Computed values

r²SCAN run on a-InGaZnO4 (cooling rate 270 K/ps), In atom (bonded to 5 O at 2.07 to 2.21 Å), quenched structure 7, no defects (remark: such values missed their lab check, which had only other elements; a learned potential made the glass) finished: C_Q (e²qQ/h) of ¹¹⁵In = 131 MHz, electric field gradient asymmetry parameter = 0.36
r2SCAN+rVV10 run on bare tungsten(110), reaction HfCl4 → HfCl3* + Cl* at a full inhibitor layer of N,N-dimethylaniline (bound by PhNMe2 → C8H10N* + ½ H2; 2.0 per nm²), less one molecule per cell,, lateral cell area: 1.48 nm² (remark: not checked against measurements; from a constrained structure, not a true saddle) finished: transition-state energy referenced to the reactants at infinite separation = -3.28 eV, activation barrier from the adsorbed state = 0.25 eV, TS energy on the inhibited surface relative to that on the uninhibited surface, each at its best site = -0.26 eV
r2SCAN+rVV10 run on methyl-functionalized amorphous SiO2 (model of SiOCH) with 2.8 Si-CH3/nm² and 1.4 OH/nm², reaction O-[C4H12NSi]* + Ru(EtCp)(NC4H4) → O-Ru(NC4H4)* + [C4H12NSi]EtCp (Ru(EtCp)(NC4H4) = (ethylcyclopentadienyl)(pyrrolyl)ruthenium) at a full inhibitor layer of bis(dimethylamino)dimethylsilane (bound by SiMe2(NMe2)2 + H* → SiC4H12N* + C2H7N; 0.7 per nm²), lateral cell area: 1.45 nm² (remark: not checked against measurements; one patch of a glass that a learned potential made; the slab may have a lower form) finished: final-state energy with products adsorbed, relative to reactants at infinite separation = 2.73 eV, reaction energy including product desorption, relative to the separated reactants = 3.82 eV
PBEsol + Landauer transport run on 45° (-2 0 1)/(-9 1 2) asymmetric grain boundary in θ-CuAl2 (remark: the same calculation in r2SCAN missed its lab check on pure metals' clean boundaries) finished: resistance–area product (RA) = 0.861 fΩ m², mean reflection coefficient for electrons arriving from the (-2 0 1) grain = 45.9 %, mean reflection coefficient for electrons arriving from the (-9 1 2) grain = 45.2 %, area-normalised Landauer conductance, G/A = 0.5294 ×10¹⁵ S/m²
HISS run on m-HfO2, Mo_i defect, spin-polarized, total moment 1 μB at charge state -3 and 0 μB at charge state -4 (remark: one charge is never the lowest (negative U); the host also self-traps holes; such values missed their lab check) finished: vertical luminescence energy for valence-band hole capture, initial defect charge -4 = 5.34 eV
DFT-LDA run on vacancy-compensated Mg-doped Pca2₁ HfO2, Mg on 9.38% of cation sites and vacancies on 4.69% of O sites, zero stress, one Hf29Mg3O61 special quasirandom structure (SQS) (remark: not checked against measurements) finished: theoretical E_gap (counting any defect levels) = 3.64 eV
PBEsol on HSE06 geometries run on β-Si3N4 (space group P63/m), C on N's site next to P on Si's site, charge +1, spin 1/2, on the N site with 3 Si at a mean 1.73 Å, about Cs symmetry, nucleus: P with 3 N at 1.66 Å and 1 C at 1.74 Å, part of the defect, 1.74 Å from the atom with the most spin (remark: the isotropic part lacks core polarization; in a test radical the isotropic part was over 25% off the all-electron value) finished: A_iso(³¹P) = -68.6 MHz, anisotropic part of the ³¹P hyperfine tensor, (A∥ − a_iso)/2 = 5.35 MHz
r2SCAN on HSE06 geometries run on 4H-SiC, O_i defect, 4H polytype, charge -1, spin 1/2, about Cs symmetry, nucleus: Si with 4 C at 1.87 to 1.89 Å, 2.73 Å from the atom with the most spin, mean of 2 alike (remark: this charge is never the stable one; probably depends on the cell's size; rough, as it's sensitive to the k-mesh; the isotropic part lacks core polarization) finished: isotropic HFCC of ²⁹Si = -17.0 MHz, anisotropic ²⁹Si hyperfine constant b (A∥ = a + 2b) = -1.62 MHz
HSE run on diamond cubic Si (space group Fd-3m, no. 227), (C_i + Ga_Si) complex, total magnetic moment 0 μB for q = +1 and 1 μB for q = 0, metastable configuration at q = 0 (remark: it has rearranged away from the named sites) finished: mass-weighted lattice relaxation ΔQ between the +1 and 0 charge states = 8.60 amu^½ Å, maximum atomic displacement between charge states +1 and 0 = 0.98 Å
optB88-vdW//rev-vdW-DF2 run on TiI2* on Si-terminated C54-TiSi2(111) (remark: the same calculation in rev-vdW-DF2 missed its lab check) finished: energy of formation from Ti(s), HI(g) and H2(g) = -4.00 eV
harmonic transition-state theory on rev-vdW-DF2 run on elementary step MoO2Cl2* → MoOCl2* + O* on B-covered Mo(110) with 23.2 preadsorbed B atoms per nm², simulation cell of 1.12 nm² in the surface plane (remark: this method missed its lab check on clean surfaces' barriers; may be too fast, as any rise to the separated fragments isn't counted) finished: log10 k_fwd (s⁻¹) at 200 °C = 7.5, log10 k_fwd (s⁻¹) at 300 °C = 8.3, log10 k_fwd (s⁻¹) at 400 °C = 8.9, log10 of the reactive sticking coefficient at 300 °C = 0.0
GGA-PBEsol run on symmetric Σ = 11 [1-10] tilt boundary on the (332) plane of b.c.c. Nb (remark: not checked against measurements) finished: work of separation per unit area = 4.07 J/m²